Calculations on PAs3Te6 in #11 with PET-MAD-S 1.6 (machine-learned potential) yield an enthalpy of formation of 0.1 eV/atom.
With r2SCAN+D3(BJ), we obtain for ordered ZrI2.5Cl0.5 in #38 an enthalpy of formation of -1.5 eV/atom.
With DFT (PBEsol), we obtain for Co3RhNi2 in P3m1 an enthalpy of formation of 0.1 eV/atom.
Calculations on SrAg3Al2 in P6/mmm with DFT (PBEsol) yield an enthalpy of formation of -0.3 eV/atom.
With rev-vdW-DF2, we obtain for SnMo2Se4Te2 in #156 an enthalpy of formation of -0.3 eV/atom.
Calculations on Ga6IrTeSe in #190 with DFT (PBEsol) yield an enthalpy of formation of -0.2 eV/atom.
Calculations on CsSe3 in #2 with r2SCAN meta-GGA yield an enthalpy of formation of -0.7 eV/atom.
Calculations on RbLuTe2 in #194 with HSE06 hybrid DFT yield an enthalpy of formation of -1.5 eV/atom.
With rMS-RPBEl, we obtain for Pd6Ge2Si in #189 an enthalpy of formation of -0.7 eV/atom.
Calculations on Fe3GeN in #63 with PET-OMat-S (machine-learned potential) yield an enthalpy of formation of -0.1 eV/atom.
With PET-OMat-S (machine-learned potential), we obtain for FeCo7 in Pmmm an enthalpy of formation of 0.0 eV/atom.
Calculations on Sn3As2Se6 in #162 with SOGGA (remark: doubtful: it includes the strain energy of another functional's geometry) yield an enthalpy of formation of -0.2 eV/atom.
Calculations on Al4BP5 in #119 with HSE06 hybrid DFT yield an enthalpy of formation of -0.5 eV/atom.
With DFT-LDA, we obtain for Cu3ScAl2Se6 in #5 (remark: doubtful: it includes the strain energy of another functional's geometry) an enthalpy of formation of -0.7 eV/atom.
With DFT (PBEsol), we obtain for YZnIn in Imm2 an enthalpy of formation of -0.5 eV/atom.
With r2SCAN meta-GGA, we obtain for PbWF6 in #87 an enthalpy of formation of -2.4 eV/atom.